When a neutral Ga-on-Al antisite defect (site 1 of 3) in GaAl<sub>3</sub>N<sub>4</sub> (No. 156) (biaxially strained by +3% in the (0001) plane, cell of 32 atoms) is calculated with PBEsol, the average outward displacement of the defect's nearest neighbors is 0.043 Å and the displacement d<sub>max</sub> of the most displaced host atom is 0.053 Å.
We ran r²SCAN on a neutral Al vacancy (5-fold site) in SrAl4 (I4/mmm) (25-atom cell) and found that its average outward displacement of the defect's nearest neighbors is -0.150 Å and its displacement d<sub>max</sub> of the most displaced host atom is 0.154 Å.
When a neutral Si-on-C antisite defect (site 2 of 3) in moissanite-6H (silicon carbide) (48 atoms/cell) is calculated with PBEsol, the average outward displacement of the defect's nearest neighbors is 0.229 Å and the displacement d<sub>max</sub> of the most displaced host atom is 0.316 Å.
We ran PBEsol on a neutral Ni vacancy in L12 FeNi3 (Pm-3m) (32-atom cell) and found that its average outward displacement of the defect's nearest neighbors is -0.029 Å and its displacement d<sub>max</sub> of the most displaced host atom is 0.064 Å.
When a neutral In vacancy (next to 4 As) in InAlAsSb (P3m1) (36-atom cell) is calculated with r²SCAN, the average outward displacement of the defect's nearest neighbors is -0.193 Å and the displacement d<sub>max</sub> of the most displaced host atom is 0.280 Å.
We ran PBE on a neutral P vacancy in Nb4CoP (P4/mcc) (24-atom cell) and found that its average outward displacement of the defect's nearest neighbors is -0.031 Å and its displacement d<sub>max</sub> of the most displaced host atom is 0.162 Å.
When the neutral F vacancy in cubic barium fluoride (24 atoms/cell) is calculated with PBE, the average outward displacement of the defect's nearest neighbors is 0.023 Å and the displacement d<sub>max</sub> of the most displaced host atom is 0.023 Å.
We ran PBE on the neutral P vacancy (site 4 of 4) in Ga<sub>5</sub>NP<sub>4</sub> (No. 160) (30 atoms/cell) and found that its average outward displacement of the defect's nearest neighbors is -0.180 Å and its displacement d<sub>max</sub> of the most displaced host atom is 0.337 Å.
We ran PBEsol on the neutral Mo vacancy in TiMoRh<sub>3</sub>Co<sub>3</sub> (No. 99) (32 atoms/cell) and found that its average outward displacement of the defect's nearest neighbors is -0.038 Å and its displacement d<sub>max</sub> of the most displaced host atom is 0.057 Å.
When the neutral N vacancy (site 6 of 6) in HfZr<sub>2</sub>N<sub>3</sub> (No. 8) (36 atoms/cell) is calculated with r²SCAN, the average outward displacement of the defect's nearest neighbors is 0.032 Å and the displacement d<sub>max</sub> of the most displaced host atom is 0.091 Å.
When a neutral N vacancy in ZrNbCN (P4/mmm) (32-atom cell) is calculated with r²SCAN, the average outward displacement of the defect's nearest neighbors is 0.052 Å and the displacement d<sub>max</sub> of the most displaced host atom is 0.071 Å.
When the neutral S vacancy (site 1 of 4) in TaMoS<sub>4</sub> (No. 164) (36 atoms/cell) is calculated with PBE+D3(BJ), the average outward displacement of the defect's nearest neighbors is 0.164 Å and the displacement d<sub>max</sub> of the most displaced host atom is 0.371 Å.
When a neutral Ti-on-Sb antisite defect in ZrTiAl<sub>2</sub>Sb<sub>2</sub> (No. 22) (36 atoms/cell) is calculated with PBE, the average outward displacement of the defect's nearest neighbors is -0.052 Å and the displacement d<sub>max</sub> of the most displaced host atom is 0.286 Å.
We ran r²SCAN on a neutral Al vacancy (site 1 of 4) in In2Al2AsSb3 (Pm) (32-atom cell) and found that its average outward displacement of the defect's nearest neighbors is -0.255 Å and its displacement d<sub>max</sub> of the most displaced host atom is 0.469 Å.
When the neutral Cu vacancy (site 4 of 5) in Cu<sub>7</sub>Zn (No. 10) (32 atoms/cell) is calculated with PBEsol, the average outward displacement of the defect's nearest neighbors is -0.025 Å and the displacement d<sub>max</sub> of the most displaced host atom is 0.053 Å.
When the neutral Co vacancy in beta-cobalt aluminide (32 atoms/cell) is calculated with PBEsol, the average outward displacement of the defect's nearest neighbors is -0.063 Å and the displacement d<sub>max</sub> of the most displaced host atom is 0.063 Å.